Computed values

Crystal; Space group; Functional; Remark; Result
rhombohedral AgNCO; R3m, No. 160; vdW-DF2; without LO-TO splitting; highest optical phonon frequency at Γ 2115 cm⁻¹
Pd5Co2Sn; I4/mmm; r2SCAN meta-GGA; -; volume per atom 14.6 Å^3/atom